DFT results

Formula & Space group & Theory & Elastic-constant Debye temperature TD [K] \\
\hline
Nb₂MoNi & P4/mmm & PBEsol & 353.2 \\